First-principles data

Calculations on (benzene)(1,3-cyclohexadiene)ruthenium adsorbed on a full inhibitor layer of (dimethylamino)trimethylsilane (bound by SiMe3(NMe2) → SiC5H14N* + ½ H2; 1.9 per nm²), less one molecule per cell, on bare Ru(0001) surface (1.57 nm² of surface per supercell) with r2SCAN+rVV10 yield a minimum C(molecule)–Ru(surface) distance of 2.19 Å, a closest Ru···Ru contact between the adsorbed molecule and the surface of 2.40 Å, a height of the precursor's Ru relative to the undisturbed layer's topmost non-H atom of -2.5 Å and a net Bader charge of the adsorbed molecule of -0.51 e.